Compound, Space group, Method, E_f [eV/atom]
Cs2HfCl3I3, R3m, DFT-PBEsol, -1.77
strontium scandium vanadium oxide Sr2ScVO5, Ima2, PBE+U, -3.20
Fe7Ni intermetallic, P-6m2, MACE-MPA-0 (machine-learned potential), 0.11
potassium lead cadmium chloride K2PbCdCl6, P4/mmm, DFT-PBEsol, -1.42